DFT results

According to MS-B86bl, a neutral Zr antisite on the Si site (Zr_{Si}) (site 2 of 3) in Ni3PtZr2Si4 (P-4m2) (40-atom host supercell, chemical potentials taken from the elemental phases) (remark: doubtful: it includes the strain energy of another functional's geometry) has a defect formation energy of 2.16 eV.
At the HSE06 level, a V2Ti2C3(001) slab (C2/m) (film thickness 4.9 Å) (remark: doubtful: a missing or small moment may come from starting with too little spin, or none) shows a density of states N(E) averaged over approximately E_F ± 0.2 eV of 0.456 states/eV per atom.
According to MGGAC, a Zn2BaSb2(10-11) slab (P-3m1) (film thickness 10.5 Å) has an ionization potential of 4.01 eV.
At the rVV10 level, a sheet of Hf2ZrV2Se10 (C2/m) (1 layer) shows a cleavage energy E_cl of 0.43 J/m².
According to HLE16, a Pb2CsCl5(100) slab (Immm) (film thickness 8.7 Å) has an ionization potential of 8.03 eV.
According to HSE06, Mg on the In site (Mg_{In}) (6-fold site) in In3S4 (I41/amd) (1 of 12 replaced) (remark: doubtful: it includes the strain energy of another functional's geometry) has a substitutional energy of -2.74 eV.
At the mBEEF level, Fe2Si3 (P-3m1) shows a density of states N(E) averaged over approximately E_F ± 0.4 eV of 0.615 states/eV per atom.
According to LDA, Mo3As (Pm-3n) has a formation energy per atom of -0.06 eV atom⁻¹.
According to vdW-DF3-opt1, Ag on the Ge site (Ag_{Ge}) in phenacite-type Ge3N4 (doped with 16.7% silver) has a computed widest band gap in the vicinity of the Fermi level of 0.432 eV and a computed energy gap between occupied and unoccupied states of 0.000 eV.
According to MS0, P on the N site (P_{N}) (site 2 of 3) in Cr3N2 (C2/m) (1 of 18 replaced) (remark: doubtful) has a largest on-site spin moment of 2.407 μB.
According to PET-MAD-S 1.6 (machine-learned potential), a Ga5Ru6Ta(010) slab (Cmmm) (film thickness 6.4 Å) has a surface energy γ of 1.97 J/m².
At the r2SCAN level, Ge on the O site (Ge_{O}) in Ag3NO3Se (R3c) (1 of 12 replaced) shows a substitutional energy of 1.63 eV.
At the HISS level, the (110) surface of Ir3PtGa4 (P4/mmm) (4.1 Å film) (remark: doubtful: it includes the strain energy of another functional's geometry) shows a surface energy γ of 2.02 J/m².
According to r2SCAN, ZrAgCu2LiSe4 (P-42m) has a hole conductivity effective mass (directional harmonic mean) of 0.696 m_0.
At the PBEsol level, SrPd2In (R-3m) shows an elastic constant C33 of 62.93 GPa, an elastic constant C44 of 17.13 GPa, a polycrystalline Poisson's ratio ν (Hill average) of 0.291, a speed of sound (longitudinal, polycrystalline) of 3.479 km/s, a polycrystalline shear wave velocity of 1.888 km/s and a Debye temperature from elastic constants of 219.9 K.
According to HSE06, Cd3MgS3Se (Cm) has a unit cell dimension a of 13.85 angstrom, a b-axis length of 4.170 angstrom, a lattice constant c of 7.207 angstrom, a mass density of 4.350 g/cm^3, an average nearest-neighbor distance of 2.520 angstrom and a conventional-cell β of 100.1 degrees.
According to HSE06, a neutral Ga vacancy (site 6 of 6) in InGa6P7 (R3m) (42-atom cell) (remark: doubtful: the moment doesn't fit the electron count, so bands are partly filled on this k-mesh) has a computed widest band gap in the vicinity of the Fermi level of 1.169 eV, a computed energy gap between occupied and unoccupied states of 0.000 eV, a net spin magnetization integrated over the cell of 2 μB and a largest on-site spin moment of 0.329 μB.
According to HSE06, a sheet of CoSeBr (C2/m) (3 layers) has a computed smallest direct gap of 2.111 eV.
According to PBEsol, rock-salt LaN (Fm-3m) has a unit cell dimension a of 5.251 angstrom, a mass density of 7.015 g/cm^3, an average nearest-neighbor distance of 2.626 angstrom and a mean La–neighbor distance (6 nearest neighbors) of 2.626 angstrom. As measured, it has a = 5.302 Å (NaCl type) and a density of 6.73 g/cm³.
According to HSE06, a Ga2CuPdCa(100) slab (I-4m2) (film thickness 4.2 Å) has an E_vac − E_F of 3.74 eV.
At the HSE03 level, an Au2IrMg3(110) slab (P4/mmm) (film thickness 8.8 Å) shows a computed E_gap of 0.00 eV.
At the PBEsol level, the (10-10) surface of Fe2PtNi (R-3m) (6.0 Å film) shows a net magnetic moment μ of 1.71 μB per atom.
At the SOGGA level, a Sn4Rh3(10-11) slab (R-3m) (film thickness 10.5 Å) shows a density of states N(E) averaged over approximately E_F ± 0.2 eV of 0.567 states/eV per atom.
According to HLE17, Au substituting for Al in 2H-CuAlO2 (P63/mmc) (1 in 8) (remark: doubtful) has a net spin magnetization integrated over the cell of 2.002 μB and a largest on-site spin moment of 0.716 μB.